We ran HSE on Co2NiSi3P6 (space group C2) (at 8 GPa) (remark: doubtful: the cells may differ in a second way, such as a distortion that only some of them made, so their differences needn't come from the stated change; without LO-TO splitting) and found that its top optical phonon is 609 cm-1.
When AlGaSe5 (space group I-4) is calculated with AM05 (remark: doubtful), the hole mass (harmonic mean over directions) is 0.696 m_e.
We ran GGA-PBEsol on Al3Sr2Zn (space group R-3m) and found that its energy of formation is -0.25 eV/atom.
We ran HSE03 on C3GeSi5Sn3 (space group Cm) and found that its energy of mixing from SnGe2C and SnSi2C in the R3m structure is 18.77 meV/atom.
When AlCuNiZr (space group F-43m) is calculated with r²SCAN, the phonon-limited resistivity at 300 K is 40.0 μΩ cm.
We ran LDA on LaPdZn2 (space group R3m) and found that its calculated band gap is 0.00 eV.
We ran GGA-PBEsol on ordered SrMgAuSi0.5Ge1.5 (space group C2) and found that its bulk modulus is 68 GPa.
When ordered Ge0.25Si0.75 (space group P3m1) (+1.2% biaxial strain in the (0001) plane) is calculated with PET-OMAD-S (machine-learned potential), the energy relative to the unstrained cell is 3.460 meV/atom and the mean in-plane stress, positive in tension is 2.213 GPa.
We ran HSE on Na2TlBiI4Br2 (space group P1) and found that its calculated band gap is 3.09 eV.
We ran GGA-PBEsol on Ca4SnP (space group P4/mmm) and found that its lowest optical phonon at the zone centre (negative if imaginary) is 89.40 cm⁻¹, its resistivity from phonons at 300 K (in the basal plane) is 39.83 μΩ cm, its resistivity from phonons at 300 K (along c) is 27.72 μΩ cm, its electron-phonon coupling constant λ is 0.164 and its electrons' mean free path at 300 K is 10.38 nm.
We ran PET-OMat-S+D3(BJ) (machine-learned potential) on P2Se (space group P21/m) and found that its bulk modulus is 36 GPa.
We ran r²SCAN+D3(BJ) on LuNbO4 (space group F-43m) and found that its energy of formation is -3.08 eV/atom.
When HfTi3Sn8 (space group P422) is calculated with r²SCAN (remark: doubtful: the cell and its end members may not have kept one structure), the energy of mixing from HfSn2 and TiSn2 in the I4/mcm structure is 3.282 meV/atom.
We ran B3PW91 on ordered In0.5Al0.5P0.5Sb0.5 (space group Pmm2) (at 2 GPa) and found that its calculated band gap is 1.34 eV.
When ordered Ag2GeSTe1.5Se0.5 (space group P1) is calculated with LDA, the energy of formation is -0.10 eV/atom.
We ran r²SCAN on Ag2AlGeSr (space group Imm2) and found that its density of states within about 0.2 eV of the Fermi level is 0.378 states/eV per atom.